At the rev-vdW-DF2 level, CH$_{3}$CH(CH$_{3}$)NC(CH$_{3}$)NC(CH$_{3}$)CH$_{3}$ adsorbed on the Cu(111) surface shows a shortest bond from adsorbate C to surface Cu of 2.08 Å, a shortest bond from adsorbate N to surface Cu of 1.99 Å, a longest C-C bond length within the adsorbate of 1.53 Å and a longest C-N bond length within the adsorbate of 1.48 Å.